DFT results

crystal, space group, theory, result
Hf2Ti3Sb2, "C2/m, no. 12", r2SCAN, formation energy -0.45 eV/atom
C10H12F2O2S, "P21, no. 4", r2SCAN+rVV10, bulk over shear modulus 2.80; longitudinal sound speed 3.50 km/s; transverse sound speed 1.72 km/s; mean sound speed 1.93 km/s; Debye temperature 275 K; minimum lattice thermal conductivity 0.88 W/(m K)
K2PaF6, P42/mnm, r2SCAN, calculated least direct gap 1.74 eV; calculated band gap with spin-orbit coupling 1.56 eV
LaNi2Sn, "Pnma, no. 62", r2SCAN, volume 19.6 Å³/atom